Compound; Symmetry; Case; Theory; Remark; net spin moment [μB per atom]
Co2Pt2NiAl; -; slab model of the (110) surface, thickness ~8 Å, B replacing the outermost Al atoms; DFT-r2SCAN; doubtful: this method may have relaxed the cell to another structure than the given one; 0.72
VRu; -; slab model of the (110) surface, thickness ~13 Å, Cu replacing the outermost Ru atoms; DFT-r2SCAN; -; 0.61
tetragonal NiAg2Cu4; I4mm; (100) surface, thickness t = 4.1 Å; r2SCAN+rVV10; -; 0.10
tetragonal ScMnPb; P4/nmm; -; DFT-HSE06; -; 1.29
tetragonal RhCo4Al5; P4/mmm; (101) surface, thickness t = 11.2 Å; r2SCAN+rVV10; -; 0.25
Pt2NiAg; -; slab model of the (11-20) surface, thickness ~8 Å, Au replacing the outermost Ag atoms; HSE12; -; 0.53
hexagonal Ir3Co; P-6m2; (11-20) surface, thickness t = 4.0 Å; DFT-r2SCAN; -; 0.84
Zr5Fe4Co; P4/mmm; (110) surface, 4.4 Å film; DFT-r2SCAN; -; 0.48